C7H10N2O6 [C2/c, #15] was studied in r²SCAN+rVV10, where its density of states effective mass for electrons equals 9.7 m_0, its effective density of states at the conduction band edge at 300 K equals 7.6e+20 per cm³, its CB1–CB2 separation equals 0.00 eV, its hole eff. mass equals 5.6 m_0, its mdh* equals 5.1 m_0 and its VB effective density of states at 300 K equals 2.9e+20 per cm³.

Within r²SCAN, CoRh2Te4 [C2/m] is found to have a computed VBM–CBM gap of 0.00 eV.

Within r²SCAN, Sc2AlGeC [P4/mmm] is found to have a bulk modulus B of 117 GPa.

Sr2CaMoO6 (strontium calcium molybdenum oxide) [C2/m, #12] was studied in r²SCAN, where its electric field gradient (EFG) Vzz at strontium nuclei equals -5.02 ×10²¹ V/m², its strontium electric field gradient (EFG) asymmetry parameter equals 0.63, its modulus of the strontium nuclear quadrupole coupling e²Qq/h equals 37.0 MHz, its highest ν_NQR(Sr) equals 5.96 MHz, its electric field gradient (EFG) Vzz at calcium nuclei equals -1.41 ×10²¹ V/m² and its calcium electric field gradient (EFG) asymmetry parameter equals 0.07.

RbAg2AsS4 [I-42m, #121] was studied in r²SCAN+rVV10, where its distance to the convex hull equals 0.0 meV atom⁻¹, its E_coh per atom equals 3.28 eV atom⁻¹ and its mass density equals 4.40 g/cm³.

Within r²SCAN+rVV10, BaZnSb2 [I4/mmm] is found to have a CIE L* of 62, a CIELAB a* of 2, a CIE b* of -16 and a chroma C* of 16.

AgRuF5 [C2/c] was studied in r²SCAN, where its pressure derivative of the band gap equals -36.2 meV/GPa, its computed volume deformation potential of the band gap aV equals 0.62 eV, its computed hydrostatic deformation potential of the lowest direct gap (dE/d ln V) equals 0.67 eV, its logarithmic volume derivative of the magnetic moment equals 0.17 and its bulk modulus equals 17.2 GPa.

Within r²SCAN+rVV10, SnAsSe3 [P63mc] is found to have a bare conduction-electron plasma energy Ep of 2.65 eV, a minimum Drude plasma frequency over polarization directions of 2.55 eV, a lowest volume plasmon energy Ep of 0.60 eV, a transparency bandwidth above the plasmon resonance of 0.24 eV, a total solar absorptance of an opaque surface of 49 % and a visible transmittance T_vis at a film thickness of 10 nm of 18 %.

Within r²SCAN, La3Pt2P4 (lanthanum platinum phosphide) [C2/m, #12] is found to have a worst-axis ρ0λ of 32.2 ×10⁻¹⁶ Ω m².

Within r²SCAN, CoCr2SeS3 [Imm2] is found to have a formation energy from the elements of -0.87 eV atom⁻¹.

YPTe [Pnma] was studied in r²SCAN, where its yttrium 4d occupation number per atom equals 2.0, its yttrium 4d band centre (filled states only, valence band top at zero) equals -2.97 eV, its phosphorus 3p occupation number per atom equals 3.5, its phosphorus 3p band centre (filled states only, valence band top at zero) equals -3.77 eV, its tellurium 5s occupation number per atom equals 1.7 and its tellurium 5s band centre (filled states only, valence band top at zero) equals -10.76 eV.

Within r²SCAN, Ba7Pd4Pt intermetallic [Cm, #8] is found to have an average Bader volume per Ba atom of 32.8 Å^3, an average Bader volume per Pd atom of 42.2 Å^3 and an average Bader volume per Pt atom of 41.3 Å^3.

Eu3US6 (europium uranium sulfide) [R-3, #148] was studied in r²SCAN+rVV10, where its avg. Bader charge (Eu) equals 1.68 e, its avg. Bader charge (U) equals 2.18 e and its avg. Bader charge (S) equals -1.20 e.

Within HSE06, Li3P7 (trilithium heptaphosphide) [P2_12_12_1, #19] is found to have a computed smallest direct band-gap energy Eg,dir of 2.66 eV and a computed band gap with SOC of 2.53 eV.

V2Ru3 intermetallic [I4/mmm, #139] was studied in r²SCAN, where its bare conduction-electron plasma energy Ep equals 3.49 eV, its minimum Drude plasma frequency over polarization directions equals 2.27 eV, its lowest volume plasmon energy Ep equals 10.63 eV, its total solar absorptance of an opaque surface equals 33 %, its visible transmittance T_vis at a film thickness of 10 nm equals 7 % and its spectral width of the indefinite-permittivity range equals 0.00 eV.

Within r²SCAN, Sc8As4PS3 [R-3m, #166] is found to have an electric field gradient (EFG) Vzz at phosphorus nuclei of -0.36 ×10²¹ V/m², a phosphorus electric field gradient (EFG) asymmetry parameter of 0.00, an electric field gradient (EFG) Vzz at sulfur nuclei of -0.76 ×10²¹ V/m², a sulfur electric field gradient (EFG) asymmetry parameter of 0.89, a modulus of the sulfur nuclear quadrupole coupling e²Qq/h of 1.28 MHz and a highest ν_NQR(S) of 0.720 MHz.